isolated Mo adatom on Cu(111) with 25% Si in the top layer | r²SCAN+rVV10 (remark: this method missed its lab check on metal adatoms; functionals disagree on its spin; the added element's arrangement is assumed) | adsorption energy relative to the free atom (negative = bound) -2.521 eV
isolated W adatom on Ru(0001) with 25% Ta in the top layer | r²SCAN+rVV10 (remark: this method missed its lab check on metal adatoms; the added element's arrangement is assumed) | adsorption energy relative to the free atom (negative = bound) -7.342 eV
individual W ad-atom on W(110) whose topmost layer has one in four atoms replaced by Zn | r²SCAN+rVV10 (remark: this method missed its lab check on metal adatoms; the added element's arrangement is assumed) | adsorption energy relative to the free atom (negative = bound) -6.810 eV